We ran DFT (PBEsol) on Ga at the Cu(111)/TaN(0001) coincidence interface with N-terminated WC-type TaN (one solute atom per 0.66 nm², matched at 4:3 surface cells, rotated by 30°, TaN strained by -0.6% and -0.6%) (remark: the same calculation in r2SCAN missed its lab check; an idealized interface, with no sites tried inside the TaN; the fracture surfaces are metastable) and found that its Rice-Wang strengthening energy per solute atom (positive = strengthening, negative = embrittling), solute remaining on the Cu surface is -0.42 eV.